Computed values

SrIrF6 [Fm-3m]
functional: DFT-r2SCAN
average atomic basin volume of strontium from Bader analysis: 17.8 Å³
average atomic basin volume of iridium from Bader analysis: 12.2 Å³
average atomic basin volume of fluorine from Bader analysis: 16.8 Å³

hexagonal CaYGa [P6₃/mmc]
functional: DFT-r2SCAN
average atomic basin volume of calcium from Bader analysis: 15.7 Å³
average atomic basin volume of yttrium from Bader analysis: 20.2 Å³
average atomic basin volume of gallium from Bader analysis: 42.2 Å³

tetragonal germanium(IV) oxide [I4̄2d]
functional: DFT-r2SCAN
average atomic basin volume of germanium from Bader analysis: 7.9 Å³
average atomic basin volume of oxygen from Bader analysis: 18.9 Å³

orthorhombic KCa₂IO₆ [Pmn2₁]
functional: DFT-r2SCAN
average atomic basin volume of potassium from Bader analysis: 19.0 Å³
average atomic basin volume of calcium from Bader analysis: 12.6 Å³
average atomic basin volume of iodine from Bader analysis: 8.4 Å³
average atomic basin volume of oxygen from Bader analysis: 15.6 Å³

monoclinic HfZr₂C₂ [C2/c]
functional: DFT-r2SCAN
average atomic basin volume of hafnium from Bader analysis: 16.3 Å³
average atomic basin volume of zirconium from Bader analysis: 15.5 Å³
average atomic basin volume of carbon from Bader analysis: 15.0 Å³

hexagonal CaPtIn [P6̄2m]
functional: DFT-r2SCAN
average atomic basin volume of calcium from Bader analysis: 13.5 Å³
average atomic basin volume of platinum from Bader analysis: 30.6 Å³
average atomic basin volume of indium from Bader analysis: 22.7 Å³

monoclinic BIT
functional: DFT-r2SCAN
average atomic basin volume of bismuth from Bader analysis: 17.7 Å³
average atomic basin volume of titanium from Bader analysis: 7.1 Å³
average atomic basin volume of oxygen from Bader analysis: 12.8 Å³

Zr5Si2Sb [I4/mcm]
functional: DFT-r2SCAN
average atomic basin volume of zirconium from Bader analysis: 17.2 Å³
average atomic basin volume of silicon from Bader analysis: 22.2 Å³
average atomic basin volume of antimony from Bader analysis: 31.3 Å³